Calculated properties

FeRhIr6 (space group #123) by r2SCAN meta-GGA -> nearest-neighbour bond length d(Fe–Ir) 2.69 Å, nearest-neighbour Ir–Ir distance 2.69 Å, nearest-neighbour bond length d(Rh–Ir) 2.70 Å
Mn2Ti3Nb(PO4)6 (space group #146) by r²SCAN+U -> nearest-neighbour bond length d(P–O) 1.51 Å, nearest-neighbour bond length d(Nb–O) 1.92 Å, nearest-neighbour bond length d(Ti–O) 1.97 Å, nearest-neighbour bond length d(Mn–O) 2.18 Å
KH2F4 (space group #2) by r²SCAN+rVV10 -> nearest-neighbour bond length d(H–F) 0.98 Å, nearest-neighbour bond length d(K–F) 2.69 Å
MoMnAlC (space group #164) by r2SCAN meta-GGA -> nearest-neighbour bond length d(Mn–C) 2.00 Å, nearest-neighbour bond length d(Mo–C) 2.11 Å, nearest-neighbour bond length d(Mn–Al) 2.70 Å
LaRhZn (space group #62) by r2SCAN meta-GGA -> nearest-neighbour bond length d(Rh–Zn) 2.61 Å, nearest-neighbour bond length d(La–Rh) 2.85 Å
Na3NdTm2Se6 (space group #12) by r²SCAN+rVV10 -> nearest-neighbour bond length d(Tm–Se) 2.83 Å, nearest-neighbour bond length d(Nd–Se) 2.93 Å, nearest-neighbour bond length d(Na–Se) 2.94 Å
NaLi3Np2Se6 (space group #12) by r2SCAN meta-GGA -> nearest-neighbour bond length d(Np–Se) 2.68 Å, nearest-neighbour bond length d(Li–Se) 2.72 Å, nearest-neighbour bond length d(Na–Se) 2.94 Å
MgHf5Rh6 (space group #71) by r2SCAN meta-GGA -> nearest-neighbour bond length d(Hf–Rh) 2.77 Å, nearest-neighbour bond length d(Mg–Rh) 2.82 Å
chromium sesquiselenide (space group #12) by r2SCAN meta-GGA -> nearest-neighbour bond length d(Cr–Se) 2.46 Å
La3Co2In4 (space group #174) by r2SCAN meta-GGA -> nearest-neighbour bond length d(Co–In) 2.79 Å, nearest-neighbour bond length d(La–Co) 2.98 Å, nearest-neighbour In–In distance 3.12 Å
LaMnAl4 (space group #63) by r2SCAN meta-GGA -> nearest-neighbour bond length d(Mn–Al) 2.48 Å, nearest-neighbour Al–Al distance 2.59 Å, nearest-neighbour bond length d(La–Al) 3.16 Å
CsH2SI (space group #51) by r²SCAN+rVV10 -> nearest-neighbour bond length d(H–S) 1.36 Å, nearest-neighbour bond length d(H–I) 2.73 Å, nearest-neighbour bond length d(Cs–S) 3.70 Å
MnNpBr5 (space group C2/c) by r²SCAN+U+rVV10 -> nearest-neighbour bond length d(Mn–Br) 2.52 Å, nearest-neighbour bond length d(Np–Br) 2.88 Å
Hf3TiSb2As2 (space group #156) by r2SCAN meta-GGA -> nearest-neighbour bond length d(Ti–As) 2.57 Å, nearest-neighbour bond length d(Hf–As) 2.66 Å, nearest-neighbour bond length d(Ti–Sb) 2.84 Å, nearest-neighbour bond length d(Hf–Sb) 2.92 Å
MgPt2Zn5 (space group #71) by r2SCAN meta-GGA -> nearest-neighbour bond length d(Pt–Zn) 2.47 Å, nearest-neighbour bond length d(Mg–Pt) 2.62 Å
Y2O3 (space group P21/m) by r2SCAN meta-GGA -> nearest-neighbour bond length d(Y–O) 2.19 Å
La5Mg4In4 (space group #87) by r2SCAN meta-GGA -> nearest-neighbour bond length d(Mg–In) 2.94 Å, nearest-neighbour bond length d(La–In) 3.37 Å
La3AgAl3Si2 (space group #189) by r2SCAN meta-GGA -> nearest-neighbour bond length d(Ag–Al) 2.81 Å, nearest-neighbour bond length d(Al–Si) 2.86 Å, nearest-neighbour bond length d(La–Ag) 3.03 Å
AlCrO4 (space group #65) by r²SCAN+U -> nearest-neighbour bond length d(Cr–O) 1.81 Å, nearest-neighbour bond length d(Al–O) 1.89 Å
YbAl2C2 (space group #164) by r2SCAN meta-GGA -> nearest-neighbour bond length d(Al–C) 2.05 Å, nearest-neighbour bond length d(Yb–C) 2.65 Å
CaCrF6 (space group #225) by r²SCAN+U -> nearest-neighbour bond length d(Cr–F) 1.82 Å, nearest-neighbour bond length d(Ca–F) 2.25 Å
Sc4Co3Ga (space group #123) by r2SCAN meta-GGA -> nearest-neighbour bond length d(Sc–Co) 2.68 Å, nearest-neighbour bond length d(Sc–Ga) 2.89 Å
La2ScZrO (space group #123) by r2SCAN meta-GGA -> nearest-neighbour bond length d(Sc–O) 2.10 Å, nearest-neighbour bond length d(La–O) 2.67 Å, nearest-neighbour bond length d(La–Zr) 3.39 Å
LaZnGa2Al (space group #119) by r2SCAN meta-GGA -> nearest-neighbour Ga–Ga distance 2.50 Å, nearest-neighbour bond length d(Ga–Al) 2.59 Å, nearest-neighbour bond length d(Zn–Ga) 2.59 Å, nearest-neighbour bond length d(La–Ga) 3.29 Å